With HSE06 hybrid DFT, we obtain for a P-on-O substitution (P_O) in polar orthorhombic hafnium(IV) oxide (Pca2₁, No. 29) (Wyckoff 4a site, coordinated by 3 Hf and 1 O, mean neighbour distance 2.21 Å) a distance between P and its nearest neighbor Hf in the -1 charge state of 2.36 Å and an off-center distance of the P dopant, charge state -1 of 0.58 Å.